First-principles data

When Ge1 Si1 Ta1 (space group I4mm, tetragonal) is calculated with DFT-HSE06, the D(E) averaged from about 0.2 eV below to about 0.2 eV above E_F is 0.223 states/eV per atom and the mean carrier speed at the Fermi energy is 9.507 10⁵ m/s.

We ran DFT-r2SCAN on Cu1 F6 Mn1 (space group R-3, rhombohedral) (with the lattice vectors of MnAgF6) and found that its D(E) averaged from about 0.2 eV below to about 0.2 eV above E_F is 0.456 states/eV per atom, its spin polarization near the Fermi level is -100 % and its maximum site-projected spin moment is 2.568 μ_B.

When Cu1 In1 Ni1 Zr1 (space group F-43m, cubic) is calculated with HSEsol, the D(E) averaged from about 0.2 eV below to about 0.2 eV above E_F is 0.279 states/eV per atom, the mean carrier speed at the Fermi energy is 5.405 10⁵ m/s, the G_H is 65.58 GPa, the modulus of elasticity (Hill average) is 171.7 GPa, the C11 is 206.7 GPa and the C12 is 121.2 GPa.

We ran DFT-PBEsol on F1 O2 Pt1 (space group C2221, orthorhombic) (remark: doubtful: two programs disagree under PBEsol) and found that its D(E) averaged from about 0.2 eV below to about 0.2 eV above E_F is 0.725 states/eV per atom.

We ran PBEsol+SOC on Ir2 Ni1 Ta1 (space group I-4m2, tetragonal) and found that its D(E) averaged from about 0.2 eV below to about 0.2 eV above E_F is 1.144 states/eV per atom.

We ran DFT-HSE06 on Al2 Fe1 Rh3 (space group P4/mmm, tetragonal) (-3% axial strain in the [100] direction) and found that its D(E) averaged from about 0.2 eV below to about 0.2 eV above E_F is 0.200 states/eV per atom, its spin polarization near the Fermi level is -18.10 %, its maximum site-projected spin moment is 3.667 μ_B, its energy difference ΔE with respect to the unstrained lattice is 5.025 meV/atom and its tension-positive uniaxial stress is -8.094 GPa.

We ran r2SCAN+SOC on A15 Ti3Au and found that its D(E) averaged from about 0.2 eV below to about 0.2 eV above E_F is 0.890 states/eV per atom.

When Ag1 In5 (space group P-62m, hexagonal) is calculated with DFT-r2SCAN, the D(E) averaged from about 0.2 eV below to about 0.2 eV above E_F is 0.420 states/eV per atom, the Drude ħω_p (rms average over x, y and z) is 8.306 eV, the ω_p (basal plane) is 8.380 eV, the Drude plasma energy ħω_p along the c axis is 8.157 eV, the bulk resistivity × MFP, directional mean is 9.173 10⁻¹⁶ Ω m² and the resistivity–mean free path product in the basal plane is 9.131 10⁻¹⁶ Ω m².

We ran DFT-PBEsol on Ni1 Ti1 (space group P21/m, monoclinic) (+1.2% [100]/[010] shear strain) (remark: doubtful: it relaxed to a cell whose proportions differ from the given one's by over 8%) and found that its D(E) averaged from about 0.2 eV below to about 0.2 eV above E_F is 0.690 states/eV per atom, its mean carrier speed at the Fermi energy is 2.081 10⁵ m/s, its energy difference ΔE with respect to the unstrained lattice is 0.561 meV/atom and its shearing stress is 1.113 GPa.

We ran DFT-HSE06 on Cu2 Hf3 Rh1 (space group P4/mmm, tetragonal) and found that its D(E) averaged from about 0.2 eV below to about 0.2 eV above E_F is 0.800 states/eV per atom.

When Cu1 O1 Sc2 (space group R3m, rhombohedral) (+3% biaxial strain parallel to (0001)) is calculated with r2SCAN+rVV10, the D(E) averaged from about 0.2 eV below to about 0.2 eV above E_F is 0.643 states/eV per atom, the mean carrier speed at the Fermi energy is 2.418 10⁵ m/s, the energy difference ΔE with respect to the unstrained lattice is 15.63 meV/atom and the average in-plane stress (σ_xx + σ_yy)/2 (tensile > 0) is 5.492 GPa.

When CTi2 (space group P-3m1) is calculated with r2SCAN+SOC, the D(E) averaged from about 0.2 eV below to about 0.2 eV above E_F is 0.709 states/eV per atom.

We ran rev-vdW-DF2 on Pt1 Ru1 Zn1 Zr1 (space group Pmmm, orthorhombic) and found that its D(E) averaged from about 0.2 eV below to about 0.2 eV above E_F is 0.183 states/eV per atom and its mean carrier speed at the Fermi energy is 5.566 10⁵ m/s.

We ran DFT (LDA) on full-Heusler TiRu2Sn and found that its D(E) averaged from about 0.2 eV below to about 0.2 eV above E_F is 0.107 states/eV per atom.

When Ge1 Ir1 Pd1 Si1 (space group P4mm, tetragonal) is calculated with DFT (LDA), the D(E) averaged from about 0.2 eV below to about 0.2 eV above E_F is 0.463 states/eV per atom and the mean carrier speed at the Fermi energy is 5.136 10⁵ m/s.

We ran TPSS on Hf3AuAl3Si2 (space group P-62m) and found that its D(E) averaged from about 0.2 eV below to about 0.2 eV above E_F is 0.540 states/eV per atom.